## tetragonal Ta4FeCo in I422
r2SCAN results
elastic shear modulus: 72.3 GPa
tensile modulus: 195 GPa
Poisson's ratio: 0.35
mass per unit volume: 14.9 g/cc
hydrostatic bulk modulus: 212 GPa
elastic anisotropy (universal index): 0.04

## hexagonal La3NpO6Cl3 in P6_3/m
r2SCAN+U results
net magnetization: 0.00 μ_B/atom

## tetragonal ScMnPd2 in P4/mmm
r2SCAN results
reflectance at a wavelength of 450 nm: 41 %
reflectance at a wavelength of 550 nm: 45 %
reflectance at a wavelength of 633 nm: 48 %
reflectance at a wavelength of 650 nm: 49 %

## rhombohedral RbLaS2 in R-3m
r2SCAN+rVV10 results
number of electrons in occupied 4p states per Rb atom: 6.0
DOS-weighted average of E − E_VBM over occupied Rb 4p states: -9.72 eV
number of electrons in occupied 5d states per La atom: 1.7
number of electrons in occupied 4f states per La atom: 0.2
DOS-weighted average of E − E_VBM over occupied La 4f states: -0.50 eV
number of electrons in occupied 3p states per S atom: 4.9

## orthorhombic Mg2MnSe3 in Imm2
r2SCAN+rVV10 results
elastic shear modulus: 16.1 GPa
tensile modulus: 43.9 GPa
Poisson's ratio: 0.36
mass per unit volume: 3.68 g/cc
hydrostatic bulk modulus: 52.2 GPa
elastic anisotropy (universal index): 1.2

## orthorhombic Sr3Cu4Si4 in Immm
r2SCAN results
absorption cross section per particle volume (C_abs/V) for a small sphere immersed in water, 400 to 700 nm: 25 μm²/μm³
absorption cross section per particle volume (C_abs/V) for a small sphere immersed in water, 700 to 1350 nm: 8.7 μm²/μm³

## triclinic Na5Li4Ti5O14 in P1
r2SCAN+U results
average Bader volume of Na: 7.3 Å³
average Bader volume of Li: 3.2 Å³
average Bader volume of Ti: 7.1 Å³
average Bader volume of O: 14.2 Å³

## tetragonal BiMg30FeO32 in P4/mmm
r2SCAN+U results
hull distance: 92 meV per atom
mass per unit volume: 4.05 g/cc
energy of formation including the spin-orbit interaction: -2.843 eV atom⁻¹

## K2TiCl4F in P4/mmm
r2SCAN+U+rVV10 shifted to the HSE06 gap results
ordinary index no at 589 nm (E ⊥ c): 1.70
refractive index along the c axis at 589 nm: 1.60

## orthorhombic YMgNi10 in Pmmm
r2SCAN results
ΔHf: -0.13 eV atom⁻¹

## rhombohedral Ru4Al3Si in R-3m
r2SCAN results
ε2 at 0.5 eV excluding the intraband (Drude) term: 25
ε2 at 0.75 eV excluding the intraband (Drude) term: 6.8
ε2 at 1 eV excluding the intraband (Drude) term: 3.3
ε2 at 1.25 eV excluding the intraband (Drude) term: 2.1
ε2 at 1.5 eV excluding the intraband (Drude) term: 1.6
ε2 at 2 eV excluding the intraband (Drude) term: 2.8

## orthorhombic Ca3Zn in Pnma
r2SCAN results
ε2 at 3 eV excluding the intraband (Drude) term: 1.9
ε2 at 5 eV excluding the intraband (Drude) term: 3.2

## tetragonal Ti2NbFe in P4/mmm
r2SCAN results
average Bader volume of Ti: 11.1 Å³
average Bader volume of Nb: 21.8 Å³
average Bader volume of Fe: 17.6 Å³

## monoclinic Ir2In5 in C2/c
r2SCAN results
elastic shear modulus: 39.3 GPa
tensile modulus: 105 GPa
Poisson's ratio: 0.33
mass per unit volume: 11 g/cc
hydrostatic bulk modulus: 102 GPa
elastic anisotropy (universal index): 1.2

## ScHf2Co4Si4 in Immm
r2SCAN results
number of electrons in occupied 3d states per Sc atom: 2.0
occupied Sc 3d band center relative to the Fermi level: -2.25 eV
number of electrons in occupied 5d states per Hf atom: 3.2
occupied Hf 5d band center relative to the Fermi level: -3.06 eV
number of electrons in occupied 3d states per Co atom: 8.0
occupied Co 3d band center relative to the Fermi level: -1.95 eV

## cubic Ag7Ge in Fm-3m
r2SCAN results
plasma energy: 6.53 eV
root mean square (RMS) electron velocity on the Fermi surface: 9.96 ×10⁵ m/s
ρλ: 12.1 ×10⁻¹⁶ Ω m²

## orthorhombic MgPb2As2 in Cmc2_1
r2SCAN+rVV10 results
DOS-weighted average of E − E_VBM over occupied As 4p states: -2.45 eV

## orthorhombic La11Ni4In9 in Cmmm
r2SCAN results
number of electrons in occupied 5s states per In atom: 1.2
occupied In 5s band center relative to the Fermi level: -5.46 eV
number of electrons in occupied 5p states per In atom: 2.0
occupied In 5p band center relative to the Fermi level: -1.63 eV

## monoclinic C4H14Cl4N2Sn in P2_1/c
r2SCAN+rVV10 results
number of electrons in occupied 2p states per N atom: 3.9
DOS-weighted average of E − E_VBM over occupied N 2p states: -5.30 eV
number of electrons in occupied 1s states per H atom: 0.7
DOS-weighted average of E − E_VBM over occupied H 1s states: -5.15 eV
number of electrons in occupied 5s states per Sn atom: 1.0
DOS-weighted average of E − E_VBM over occupied Sn 5s states: -7.07 eV

## RbV2SbO8 in Pnma
r2SCAN results
⟨q_Bader⟩(Rb): 0.90 e
⟨q_Bader⟩(V): 2.28 e
⟨q_Bader⟩(Sb): 3.19 e
⟨q_Bader⟩(O): -1.08 e

## monoclinic Ca2HfRuO6 in P2_1/c, Mössbauer signal from 99Ru nuclei
r2SCAN results
isomer shift at Ru nuclei with respect to a metallic Ru absorber: -0.26 mm/s
Ru quadrupole coupling constant: 1.36 mm/s
Vzz at the Ru nucleus: 17.6 ×10²¹ V/m²
asymmetry parameter of the electric field gradient at Ru: 0.31

## CaZnSi in P63/mmc
r2SCAN results
ε2 at 3 eV excluding the intraband (Drude) term: 9.3
ε2 at 5 eV excluding the intraband (Drude) term: 7.8

## orthorhombic La2NiSn3 in Pmm2
r2SCAN results
electronic DOS at the Fermi energy: 0.44 per eV per atom

## V3WCr4 in P4/mmm
r2SCAN results
dNN(V–Cr): 2.54 angstrom
dNN(W–Cr): 2.59 angstrom